Simulation summary

## CdMn2O3 (space group C2/m, #12), ferromagnetic (010) planes stacked antiferromagnetically
LDA results
remark: doubtful: it includes the strain energy of another functional's geometry
energy relative to the FM-initialized state: -60.55 meV per Mn atom

## Y2Mn2S7 (space group Fd-3m, #227), without spin polarization
PBEsol results
energy relative to the FM-initialized state: 932.1 meV per Mn atom